KZnP (P63/mmc, hexagonal) (gap: HSE06, wavelength: 589, thickness: 500) was studied in r2SCAN with independent particles and HSE06's gap, at long wavelengths, where its index of refraction n(λ → ∞) at the independent-particle level equals 2.60 and its static birefringence Δn (IPA) equals 0.635.
Within r2SCAN+rVV10 with independent particles and HSE06's gap, at long wavelengths, ordered GaSb0.5P0.5 (I-42d, tetragonal) (gap: HSE06, wavelength: 589, thickness: 500) is found to have an index of refraction n(λ → ∞) at the independent-particle level of 3.36 and a static birefringence Δn (IPA) of 0.014.